First-principles data

Task: estimate the r2SCAN+rVV10 result for CH2 adsorbed on bare cubic TaN(100), distorted (coverage 0.65 per nm², intact) (remark: the thin slab distorts; the surface is metastable, as it has a lower form).
Answer: shortest C(adsorbate)-Ta(surface) bond length 2.22 Å and largest change in d(C–H) from the free to the adsorbed molecule 0.017 Å